Calculated properties

SrCaMgAl [F-43m]
functional: r2SCAN meta-GGA
Sr 4d PDOS at E_F (states/eV/Sr atom): 0.58
Ca 3d PDOS at E_F (states/eV/Ca atom): 0.48
Al 3p PDOS at E_F (states/eV/Al atom): 0.78

LiPd6Bi [P4/mmm]
functional: r2SCAN meta-GGA
Pd 4d PDOS at E_F (states/eV/Pd atom): 0.68
Bi 6s PDOS at E_F (states/eV/Bi atom): 0.007
Bi 6p PDOS at E_F (states/eV/Bi atom): 0.17

Rh3Si7 [Im-3m]
functional: r2SCAN meta-GGA
Rh 4d PDOS at E_F (states/eV/Rh atom): 0.017
Si 3p PDOS at E_F (states/eV/Si atom): 0.015

Sr3Pd2Sb4 [C2/m]
functional: r²SCAN+rVV10
Sr 4d PDOS at E_F (states/eV/Sr atom): 0.31
Pd 4d PDOS at E_F (states/eV/Pd atom): 0.35
Sb 5s PDOS at E_F (states/eV/Sb atom): 0.036
Sb 5p PDOS at E_F (states/eV/Sb atom): 0.50